Simulation summary

crystal	space group	system	theory	calculated smallest direct gap [eV]
AgGa2SbSe2	I-4m2	fixed AgGa2AsSe2 cell	HSE06	0.464